Simulation summary

crystal  case  method  remark  result
cleavage of the Si–N bond of the silicon nitride cluster model Si(NH₂)₂(OH)-NHSiH₃ by HF in aqueous solution  1 extra explicit H2O, 1 M etchant, associative mechanism  LC-ωPBE-D3(BJ)/SMD//B3LYP-D4  this method missed its lab check  ΔGPC relative to isolated reactants (T = 25 °C) -73.9 kJ mol⁻¹
the reaction Ru(PhEt)(chd)* → Ru(cyclo[CH2CHCHCHCHCH])(PhEt)* + H* on Ru(0001)  PhEt: ethylbenzene, chd: 1,3-cyclohexadiene  harmonic transition-state theory on RPBE//rev-vdW-DF2  an adsorbate's ring lies on the surface, and has nearly left its metal  log10 of the site-normalized backward rate constant in s⁻¹ at unit coverages, 300 °C 0.7